HSE06 predicts that CaCuO2 (Pmmn) has a largest spin moment on one atom of 0.711 μB. In the lab, CaCuO2 (P4/mmm) shows an ordered moment of 0.51 μB (for Cu).